F-43m ZnTe(110) on Fm-3m HfO2(110); r²SCAN+rVV10; work of separation: 0.79 J/m²; shortest distance across: 1.85 Å; interface dipole: 1.45 eV
Au(111) on OsO2(110) (rutile structure); r²SCAN+rVV10; work of separation: 1.33 J/m²; work of adhesion (at most twice the metal's surface energy): 1.33 J/m²; contact angle: 85 degrees; spacing: 1.84 Å